Calculated properties

We ran PET-OMAD-S+D3(BJ) (machine-learned potential) on ordered InAs0.6Sb0.4 [C2] (remark: without LO-TO splitting) and found that its maximum zone-center phonon frequency (no LO-TO splitting) is 226 cm^-1.
We ran DFT (PBE) on Ir3Si [Pm-3m] (remark: without LO-TO splitting) and found that its maximum zone-center phonon frequency (no LO-TO splitting) is 202 cm^-1.
When Zr2GeSiS8 [Pmmm] is calculated with MACE-MPA-0 (machine-learned potential) (remark: without LO-TO splitting), the maximum zone-center phonon frequency (no LO-TO splitting) is 390 cm^-1.
When ScInO3 [R3c] (-3% biaxial strain in the (0001) plane) is calculated with PET-OMAD-S (machine-learned potential) (remark: without LO-TO splitting), the maximum zone-center phonon frequency (no LO-TO splitting) is 651 cm^-1.
When a sheet of GaS (-0.8% uniaxial strain in its plane, at right angles to a shortest lattice vector) is calculated with DFT (PBE) (remark: without LO-TO splitting), the maximum zone-center phonon frequency (no LO-TO splitting) is 350 cm^-1.
We ran Stillinger-Weber (force field) on Hg2Zn3S2Se3 [R3m] (remark: without LO-TO splitting) and found that its maximum zone-center phonon frequency (no LO-TO splitting) is 427 cm^-1.
When CoNiSi4 [P4/mmm] (+2% biaxial strain parallel to (001), zero out-of-plane strain) is calculated with GFN1-xTB (tight binding) (remark: without LO-TO splitting), the maximum zone-center phonon frequency (no LO-TO splitting) is 321 cm^-1.
We ran DFT (PBE) on dihafnium silicide (Hf2Si) [R-3m] (remark: without LO-TO splitting) and found that its maximum zone-center phonon frequency (no LO-TO splitting) is 378 cm^-1.
When AlBN2 [Pmmn] is calculated with rev-vdW-DF2 (remark: without LO-TO splitting), the maximum zone-center phonon frequency (no LO-TO splitting) is 1227 cm^-1.
We ran MACE-MPA-0 (machine-learned potential) on CdAl [Fd-3m] (remark: without LO-TO splitting) and found that its maximum zone-center phonon frequency (no LO-TO splitting) is 148 cm^-1.
We ran PET-OMAD-S (machine-learned potential) on Na4IrO4 [I4/m] (remark: without LO-TO splitting) and found that its maximum zone-center phonon frequency (no LO-TO splitting) is 701 cm^-1.
We ran PET-MAD-S 1.6 (machine-learned potential) on OsRuAs4 [P2/m] (remark: without LO-TO splitting) and found that its maximum zone-center phonon frequency (no LO-TO splitting) is 313 cm^-1.
When CdI2-type titanium ditelluride is calculated with vdW-DF2 (remark: without LO-TO splitting), the maximum zone-center phonon frequency (no LO-TO splitting) is 222 cm^-1.
We ran SevenNet-l3i5+D3(BJ) (machine-learned potential) on PbHg5S6 [Pm] (remark: without LO-TO splitting) and found that its maximum zone-center phonon frequency (no LO-TO splitting) is 294 cm^-1.
When ZrWMo2N4 [P2/m] is calculated with PET-MAD-S 1.6 (machine-learned potential) (remark: without LO-TO splitting), the maximum zone-center phonon frequency (no LO-TO splitting) is 570 cm^-1.
We ran DFT (PBE) on ordered Ge0.75Si0.25 [P3m1] (-1.5% uniaxial deformation along [0001]) (remark: without LO-TO splitting) and found that its maximum zone-center phonon frequency (no LO-TO splitting) is 391 cm^-1.